[r2SCAN] tetragonal Pd2AuBi2 (P4/mbm, #127): number of electrons in occupied 4d states per Pd atom = 9.4, centroid of the occupied Pd 4d PDOS (E_F = 0) = -3.03 eV, number of electrons in occupied 5d states per Au atom = 9.8, centroid of the occupied Au 5d PDOS (E_F = 0) = -4.06 eV, number of electrons in occupied 6s states per Bi atom = 1.9, centroid of the occupied Bi 6s PDOS (E_F = 0) = -10.89 eV
[HSE06] Ti2FeNiSb2 (R3m): calculated VBM–CBM gap = 1.51 eV
[r2SCAN] V12ZnGa3 (Pmmm): net magnetization = 0.42 T, spin polarization at the Fermi level = -36 %
[r2SCAN] Tl2ThTeO6 (Fm-3m): average electron effective mass = 0.47 m_0
[r2SCAN] orthorhombic CePS (Pnma, #62): electronic density of states at the Fermi level N(E_F) = 0.17 per eV per atom
[r2SCAN] Ca19Ag8N7 (Fm-3m): mean net atomic charge of Ca from Bader analysis = 1.33 e, mean net atomic charge of Ag from Bader analysis = -1.37 e, mean net atomic charge of N from Bader analysis = -2.03 e
[r²SCAN+U shifted to the HSE06 gap] LiY2MoO6 (P21/c): calculated offset of the absorption onset above the band gap = 0.08 eV, lowest photon energy with direct absorption coefficient α_dir ≥ 10 μm⁻¹ = 3.93 eV, linear absorption coefficient (direct transitions, 589 nm) = 6.3 per μm, photovoltaic efficiency limit of a 0.5 μm film from direct optical transitions = 15.8 %
[r2SCAN] orthorhombic Sr2ZnSi3 (Fmmm, #69): mean Bader atomic volume of strontium = 19.7 Å^3, mean Bader atomic volume of zinc = 21.0 Å^3, mean Bader atomic volume of silicon = 26.1 Å^3
[r2SCAN] hexagonal YRh6Ge4 (P-6m2, #187) (remark: metallic, and in good metals electrons carry most of the heat): B/G = 2.39, speed of sound (longitudinal) = 5.60 km/s, transverse sound velocity = 2.90 km/s, average speed of sound = 3.25 km/s, Debye temp. = 389 K, minimum lattice thermal conductivity κ_min = 1.0 W/(m·K)
[r2SCAN] Ti13Ir8Al9 (R3m): N(E_F) with SOC = 0.06 per eV per atom, atomization energy per atom with SOC = 5.71 eV per atom
[r2SCAN] orthorhombic Mg2Ir3In (Cmmm, #65): formation energy from the elements = -0.31 eV per atom
[r2SCAN] trigonal Sr7Al13 (P-3m1, #164): wavelength of the reflectance dip = 610 nm, minimum reflectance of the dip = 53 %
[r²SCAN+rVV10] C12H8Cl2N2O5 (P-1): number of electrons in occupied 2p states per N atom = 2.7, centre of gravity of the occupied N 2p states with respect to the top of the valence band = -6.09 eV, number of electrons in occupied 3p states per Cl atom = 5.0, centre of gravity of the occupied Cl 3p states with respect to the top of the valence band = -3.46 eV
[r2SCAN] tetragonal Cs2RbHfOF5 (I4mm, #107): splitting of the top two valence bands = 0.00 eV
[r2SCAN] tetragonal VMo5B4 (P4/m, #83): elastic constant C11 = 585 GPa, elastic constant C12 = 164 GPa, elastic constant C13 = 186 GPa, elastic constant C33 = 557 GPa, elastic constant C44 = 212 GPa, elastic constant C66 = 174 GPa
[r2SCAN] HfTa2Al4 (I4/mmm) (remark: metallic, and in good metals electrons carry most of the heat): Wiedemann–Franz electronic thermal conductivity at room temperature = 17 W/(m·K), B/G = 1.50, speed of sound (longitudinal) = 5.59 km/s, transverse sound velocity = 3.32 km/s, average speed of sound = 3.68 km/s, Debye temp. = 424 K, minimum lattice thermal conductivity κ_min = 1.0 W/(m·K)
[r²SCAN+U] monoclinic NiGa2MoO6 (C2/c, #15): bulk modulus K = 179 GPa
[r2SCAN] GaIrO4 (P21/c): Ir spin moment magnitude (with SOC) = 0.38 μB
[r2SCAN] cubic ScTiFeCo (F-43m, #216): ε″ (interband, 3 eV) = 24, ε″ (interband, 5 eV) = 14
[r²SCAN+rVV10] orthorhombic Ba2BiAs (Cmcm, #63): 400–700 nm absorption cross section per volume of a sphere in water in the small-particle limit = 8.3 μm²/μm³, 700–1350 nm absorption cross section per volume of a sphere in water in the small-particle limit = 3.2 μm²/μm³
[r²SCAN + spin-orbit coupling] triclinic C13H13ClN2OS (P-1, #2): magnitude of the valence-band spin splitting = 0.00 meV, valence-band linear Rashba/Dresselhaus spin-splitting coefficient = 0.00 eV Å, magnitude of the conduction-band spin splitting = 0.00 meV, conduction-band spin-splitting constant α = 0.00 eV Å
[r²SCAN+rVV10] tetragonal LaAuBi2 (I4/mmm, #139): N(E_F) with SOC = 0.38 per eV per atom
[r²SCAN+rVV10] triclinic C26H28CdN4O8 (P-1, #2): number of electrons in occupied 2p states per N atom = 3.7, centre of gravity of the occupied N 2p states with respect to the top of the valence band = -5.23 eV, number of electrons in occupied 1s states per H atom = 0.6, centre of gravity of the occupied H 1s states with respect to the top of the valence band = -6.02 eV, number of electrons in occupied 4d states per Cd atom = 10, centre of gravity of the occupied Cd 4d states with respect to the top of the valence band = -6.42 eV
[r2SCAN] hexagonal La3AuSnS7 (P6_3, #173): elastic constant C11 = 108 GPa, elastic constant C12 = 36.9 GPa, elastic constant C13 = 46.8 GPa, elastic constant C33 = 83.7 GPa, elastic constant C44 = 32.4 GPa